Calculated properties

We ran r²SCAN+rVV10 on the reaction B-O-H* + InMe3 → B-O-InMe2* + CH4 (next cycle's ligand exchange; following O-H* + BCl3 → O-BCl2* + HCl and then O-BCl2* + H2O → O-BCl(OH)* + HCl and then O-BCl(OH)* + H2O → O-B(OH)2* + HCl; the grafted B is bonded to one O of the surface) on α-cristobalite SiO2(101) at a hydroxyl coverage of 4.9 nm⁻² (one OH per silanol Si) (calculated in a cell of 1.63 square nanometers) (remark: this method missed its lab check on barriers) and found that its energy barrier relative to the adsorbed reactants is 0.66 eV, its saddle-point energy relative to the reactant asymptote is -0.21 eV and its overall energy barrier including desorption (largest rise from any state to a subsequent one) is 0.66 eV.